HSE06+BSE predicts that reidite (ZrSiO4) has an Eb (lowest direct exciton) of 0.924 eV, a photon energy of the first optically allowed exciton resonance of 5.137 eV and a n_BSE(589 nm) of 2.031. Experiment gives ZrSiO4 (zircon, I41/amd) a refractive index of 1.923 (at 589 nm, approximate).